2H-AlCuO$_2$, (10$\bar{1}$0) facet, terminated by CuO$_2$ over 2 Al by r²SCAN → occupied surface-state level above the bulk VBM 0.44 eV, direction-averaged surface stress (tensile positive) 2.0 N/m
AgK$_2$F$_4$ [P2$_1$/c, #14], (11$\bar{1}$) facet, terminated by KF over F, F, KF and 2 Ag by r²SCAN → occupied surface-state level above the bulk VBM 0.22 eV, direction-averaged surface stress (tensile positive) 0.0 N/m
HfPtSr$_2$O$_6$ [P2$_1$/c, #14], (010) facet, terminated by 2 O over Sr$_2$PtHfO$_2$ by r²SCAN → occupied surface-state level above the bulk VBM 0.34 eV, bulk CBM minus lowest unoccupied surface-state energy 1.13 eV, direction-averaged surface stress (tensile positive) 0.5 N/m
Cu$_5$Na$_2$Si$_4$O$_{14}$ [P$\bar{1}$, #2], (122) facet, terminated by O (out of SiO) over O, Si, Si (out of SiO) and O by r²SCAN → occupied surface-state level above the bulk VBM 0.15 eV, bulk CBM minus lowest unoccupied surface-state energy 0.85 eV, direction-averaged surface stress (tensile positive) 0.8 N/m
PbZr3O7 [P21/m], (100) surface, ending in O over ZrO by r²SCAN → occupied surface-state level above the bulk VBM 0.22 eV, direction-averaged surface stress (tensile positive) 2.0 N/m
tetragonal ZrO$_2$, (001) facet, terminated by O over Zr by r²SCAN → occupied surface-state level above the bulk VBM 0.58 eV, direction-averaged surface stress (tensile positive) 2.0 N/m
MnInO3 [P63cm], (11-20) surface, ending in Mn3O5 over O by r2SCAN+U → occupied surface-state level above the bulk VBM 0.22 eV, direction-averaged surface stress (tensile positive) 1.1 N/m
Fe$_4$BaO$_7$ [P6$_3$/m, #176], (10$\bar{1}$1) facet, terminated by a half layer of O over Ba (out of BaO$_2$), 2 O (out of BaO$_2$), Fe, Fe, O, a half layer of O and Fe by r2SCAN+U → occupied surface-state level above the bulk VBM 0.45 eV, bulk CBM minus lowest unoccupied surface-state energy 0.50 eV, direction-averaged surface stress (tensile positive) 0.3 N/m